Simulation summary

[r²SCAN] amorphous InGaZnO4 (cooled at 3 K/ps), O atom (bonded to 1 In, 1 Ga and 1 Zn at 1.81 to 2.05 Å), defect-free, quenched sample 3 (remark: such values missed their lab check; a learned potential made the glass): ¹⁷O NMR quadrupolar coupling parameter C_Q = 5.67 MHz, η_Q = 0.19
[LAK on r2SCAN geometries] a-In–Ga–Zn–O with cation ratio In:Ga:Zn = 10:1:1, O atom (bonded to 3 In; to 4 In without the defect; 3.20 Å from the defect) at an O vacancy (charge +2; the missing O was bonded to 2 In and 1 Ga; nearest metals In at 2.0 Å, In at 2.2 Å, Ga at 2.3 Å, In at 3.6 Å and Zn at 3.8 Å) (remark: such values missed their lab check; a learned potential made the glass; includes a lasting rearrangement of the glass): ¹⁷O NMR quadrupolar coupling parameter C_Q = 4.31 MHz
[LAK on r2SCAN geometries] amorphous indium-gallium oxide (2:1 In:Ga), O atom (bonded to 3 In and 1 Ga; 2.76 Å from the defect) at interstitial H (charge +1; as a hydroxyl; nearest metals In at 2.5 Å, In at 2.6 Å, Ga at 2.6 Å, In at 2.6 Å and In at 2.7 Å) (remark: such values missed their lab check; a learned potential made the glass): ¹⁷O NMR quadrupolar coupling parameter C_Q = 1.89 MHz
[LAK on r2SCAN geometries] amorphous indium-zinc oxide (1:3 In:Zn), O atom (bonded to 4 Zn; 3.62 Å from the defect) at interstitial H (charge +1; as a hydroxyl; nearest metals Zn at 2.5 Å, Zn at 2.5 Å, Zn at 2.6 Å, Zn at 2.6 Å and Zn at 2.6 Å) (remark: such values missed their lab check; a learned potential made the glass; includes a lasting rearrangement of the glass; the sign means little, as η is near 1): ¹⁷O NMR quadrupolar coupling parameter C_Q = 2.77 MHz
[HSE06 on r2SCAN geometries] a-In–Ga–Zn–O with cation ratio In:Ga:Zn = 1:1:2, O atom (bonded to 1 In and 3 Zn at 1.94 to 2.22 Å), defect-free, quenched sample 2 (remark: such values missed their lab check; a learned potential made the glass): ¹⁷O NMR quadrupolar coupling parameter C_Q = 2.27 MHz
[LAK on r2SCAN geometries] a-In–Ga–Zn–O with cation ratio In:Ga:Zn = 3:1:2, O atom (bonded to 1 In and 2 Ga; 3.15 Å from the defect) at an O vacancy (charge +2; the missing O was bonded to 2 In, 1 Ga and 1 Zn; nearest metals In at 2.1 Å, In at 2.3 Å, Ga at 2.4 Å, Zn at 2.9 Å and Ga at 3.3 Å) (remark: such values missed their lab check; a learned potential made the glass; includes a lasting rearrangement of the glass): ¹⁷O NMR quadrupolar coupling parameter C_Q = 4.36 MHz
[HSE06 on r2SCAN geometries] a-In–Ga–Zn–O with cation ratio In:Ga:Zn = 1:2:1, O atom (bonded to 1 In, 1 Ga and 1 Zn; to 2 In and 1 Ga without the defect; 2.75 Å from the defect) at an O vacancy holding two H (charge +2; as one H on metal and a hydroxyl; the missing O was bonded to 2 In, 1 Ga and 1 Zn; nearest metals Zn at 2.0 Å, Ga at 2.1 Å, In at 2.5 Å, In at 2.9 Å and Ga at 3.2 Å) (remark: such values missed their lab check; a learned potential made the glass): ¹⁷O NMR quadrupolar coupling parameter C_Q = 3.69 MHz
[LAK on r2SCAN geometries] amorphous In-Zn oxide (In:Zn = 1:5), O atom (bonded to 1 In and 3 Zn; 3.28 Å from the defect) at an O vacancy (charge 0; the missing O was bonded to 3 In; nearest metals In at 1.8 Å, In at 1.9 Å, In at 2.3 Å, Zn at 3.1 Å and Zn at 3.2 Å) (remark: such values missed their lab check; a learned potential made the glass): ¹⁷O NMR quadrupolar coupling parameter C_Q = 0.63 MHz
[HSE06 on r2SCAN geometries] a-In–Ga–Zn–O with cation ratio In:Ga:Zn = 4:2:3, O atom (bonded to 1 In, 1 Ga and 1 Zn at 1.80 to 2.06 Å), defect-free, quenched sample 6 (remark: such values missed their lab check; a learned potential made the glass): ¹⁷O NMR quadrupolar coupling parameter C_Q = 4.91 MHz
[r²SCAN] a-In–Ga–Zn–O with cation ratio In:Ga:Zn = 2:2:1, O atom (bonded to 2 In, 1 Ga and 1 Zn at 1.96 to 2.30 Å), defect-free, quenched sample 5 (remark: such values missed their lab check; a learned potential made the glass): ¹⁷O NMR quadrupolar coupling parameter C_Q = 1.47 MHz, η_Q = 0.77
[r²SCAN] a-In–Ga–Zn–O with cation ratio In:Ga:Zn = 3:1:1, O atom (bonded to 3 In and 1 Zn at 2.01 to 2.27 Å), defect-free, quenched sample 2 (remark: such values missed their lab check; a learned potential made the glass): ¹⁷O NMR quadrupolar coupling parameter C_Q = -1.50 MHz, η_Q = 0.43
[HSE06 on r2SCAN geometries] amorphous In-Ga-Zn oxide (In:Ga:Zn = 5:1:3), O atom (bonded to 3 In and 1 Zn; 3.78 Å from the defect) at interstitial H (charge -1; as H on metal; nearest metals In at 1.8 Å, In at 2.1 Å, Zn at 2.3 Å, In at 3.2 Å and In at 3.3 Å) (remark: such values missed their lab check; a learned potential made the glass; usually not the lowest form at this charge; includes a lasting rearrangement of the glass): ¹⁷O NMR quadrupolar coupling parameter C_Q = 1.74 MHz
[r²SCAN] a-In–Ga–Zn–O with cation ratio In:Ga:Zn = 2:1:3, O atom (bonded to 1 In, 1 Ga and 1 Zn; 2.85 Å from the defect) at an O vacancy (charge +2; the missing O was bonded to 1 In, 1 Ga and 2 Zn; nearest metals Zn at 2.1 Å, Zn at 2.1 Å, In at 2.4 Å, Ga at 2.6 Å and In at 3.0 Å) (remark: such values missed their lab check; a learned potential made the glass): ¹⁷O NMR quadrupolar coupling parameter C_Q = 6.29 MHz, η_Q = 0.19
[r²SCAN] a-In–Ga–Zn–O with cation ratio In:Ga:Zn = 1:3:2, O atom (bonded to 3 In and 1 Ga at 1.86 to 2.26 Å), defect-free, quenched sample 1 (remark: such values missed their lab check; a learned potential made the glass): ¹⁷O NMR quadrupolar coupling parameter C_Q = -2.91 MHz, η_Q = 0.85
[LAK on r2SCAN geometries] a-In–Ga–Zn–O with cation ratio In:Ga:Zn = 3:2:1, O atom (bonded to 3 In and 1 Zn; 3.38 Å from the defect) at an O vacancy holding one H (charge -1; as H on metal; the missing O was bonded to 3 In and 1 Ga; nearest metals Ga at 1.6 Å, In at 1.7 Å, In at 2.3 Å, In at 2.5 Å and Ga at 3.7 Å) (remark: such values missed their lab check; a learned potential made the glass; it may ionize in a larger cell; metals trap two of the electrons, and in HSE06 such forms are almost never as stable as charge +1): ¹⁷O NMR quadrupolar coupling parameter C_Q = -2.10 MHz
[LAK on r2SCAN geometries] a-In–Ga–Zn–O with cation ratio In:Ga:Zn = 4:1:1, O atom (bonded to 3 In and 1 Zn; 3.87 Å from the defect) at an O vacancy holding one H (charge +1; as H on metal; the missing O was bonded to 1 In and 2 Ga; nearest metals Ga at 1.8 Å, In at 2.3 Å, Ga at 2.7 Å, In at 3.6 Å and In at 3.6 Å) (remark: such values missed their lab check; a learned potential made the glass): ¹⁷O NMR quadrupolar coupling parameter C_Q = -2.25 MHz